Simulation summary

| Compound | Symmetry | Case | Functional | Remark | Substitution energy [eV] |
|---|---|---|---|---|---|
| HfVCo4 | F-43m | Sc substituting for Hf, 1 in 4 | r2SCAN meta-GGA | doubtful | 0.34 |
| Fe₄Al₃B₂ (iron aluminum boride) | #123 | point defect Co_Fe (14-fold site), substituted fraction x = 1/16 | HSE06 hybrid DFT | - | -1.16 |
| A15 Nb3Pt | Pm-3n | Pb substituting for Nb, 1 in 24 | DFT (PBEsol) | - | 1.27 |
| Ba-Sr-In compound Ba₂SrIn | #99 | point defect Ca_Ba (12-fold site), substituted fraction x = 1/16 | r2SCAN meta-GGA | - | 0.04 |
| tetradymite (Bi₂Te₂S) | - | point defect Sb_Bi, substituted fraction x = 1/14 | rev-vdW-DF2 | doubtful: it includes the strain energy of another functional's geometry | 0.30 |
| Cr3Si | Pm-3n | In substituting for Cr, 1 in 24 | DFT (PBEsol) | - | 3.94 |
| In3N2P | P1 | S substituting for N (site 2 of 4), 1 in 16 | r2SCAN meta-GGA | doubtful | -1.18 |
| β1-Cu3Al | Fm-3m | Pd substituting for Al, 1 in 8 | MS-PBEl | doubtful: it includes the strain energy of another functional's geometry | 0.61 |
| CaYIn6 | P4/mmm | La substituting for Y, 1 in 4 | HSE06 hybrid DFT | doubtful: it includes the strain energy of another functional's geometry | -0.22 |
| Ti-Pd compound Ti₃Pd₅ | #123 | point defect Cd_Pd (next to 2 Pd and 8 Ti), substituted fraction x = 1/20 | SevenNet-l3i5 (machine-learned potential) | - | 1.22 |
| Sr₃NbTi₂O₉ (strontium niobium titanium oxide) | #164 | point defect Cl_O (next to 2 Ti), substituted fraction x = 1/27 | BLYP | doubtful: it includes the strain energy of another functional's geometry | 3.68 |
| kesterite AgCuZnSnSe₄ | - | point defect Bi_Sn, substituted fraction x = 1/4 | HSE06 hybrid DFT | doubtful: it includes the strain energy of another functional's geometry | 1.36 |
| YCoF₅ (yttrium cobalt fluoride) | #15 | point defect S_F (2-fold site), substituted fraction x = 1/20 | DFT (PBEsol) | - | 4.35 |
| Ir-In compound Ir₈In | #139 | point defect Cu_Ir (next to 2 In and 10 Ir), substituted fraction x = 1/24 | HSE06 hybrid DFT | - | -0.04 |
| Mg3Y3AgCuZn | P3 | In substituting for Zn, 1 in 6 | r2SCAN+SOC | doubtful: it includes the strain energy of another functional's geometry | -0.53 |
| Mg-Y-Pt compound Mg₂YPt₉ | #123 | point defect Cd_Mg, substituted fraction x = 1/4 | AM05 | doubtful: it includes the strain energy of another functional's geometry | 1.50 |
| Nb3Bi | Pm-3n | Ag substituting for Bi, 1 in 8 | optPBE-vdW | - | 1.28 |
| Ta3NbMoS10 | Cm | Se substituting for S (site 7 of 10), 1 in 30 | optB88-vdW | doubtful: it includes the strain energy of another functional's geometry | 0.74 |
| HfNi2Si2 | I4/mmm | Pt substituting for Ni, 1 in 10 | r2SCAN meta-GGA | - | -0.05 |
| RuO3 | P6322 | S substituting for O, 1 in 18 | r2SCAN+rVV10 | doubtful: it includes the strain energy of another functional's geometry | 0.64 |
| Ba2Ir3O8 | C2/m | F substituting for O (site 2 of 3), 1 in 16 | r2SCAN meta-GGA | - | -0.81 |
| enargite-type copper(I) tetrathiophosphate | - | point defect Se_S (site 1 of 3), substituted fraction x = 1/16 | SevenNet-l3i5+D3(BJ) (machine-learned potential) | - | 0.58 |
| Mo5Ge3C | P63/mcm | W substituting for Mo (8-fold site), 1 in 20 | r2SCAN meta-GGA | - | 0.63 |
| TiTaRuCo | Pmmm | Mn substituting for Co, 1 in 8 | r2SCAN meta-GGA | - | 0.22 |
| SnGe₃Si₁₀ | #160 | point defect Sb_Ge (site 2 of 3), substituted fraction x = 1/9 | r2SCAN meta-GGA | - | 1.18 |
| CsHS₂O₇ | #2 | point defect N_O (site 7 of 7), substituted fraction x = 1/28 | r2SCAN+rVV10 | - | 3.92 |
| Sc₅Si₂Sb | #69 | point defect Lu_Sc (4-fold site), substituted fraction x = 1/20 | PET-OMAD-S (machine-learned potential) | - | 0.38 |
| CaZrSi₂O₇ | #5 | point defect Bi_Si, substituted fraction x = 1/6 | r2SCAN meta-GGA | - | 7.94 |
| B2 TiRu | - | point defect Si_Ti, substituted fraction x = 1/16 | BEEF-vdW | doubtful: it includes the strain energy of another functional's geometry | -0.21 |
| rock-salt indium(II) selenide | #225 | point defect Lu_In, substituted fraction x = 1/16 | r2SCAN+SOC | doubtful: it includes the strain energy of another functional's geometry | -2.95 |
| ζ′-Au₅Sn | - | point defect Ca_Sn, substituted fraction x = 1/4 | PET-OMAD-S (machine-learned potential) | - | -1.69 |
| SiC₂N₄ | #224 | point defect Ge_N, substituted fraction x = 1/16 | SCAN+rVV10 | doubtful: it includes the strain energy of another functional's geometry | 5.52 |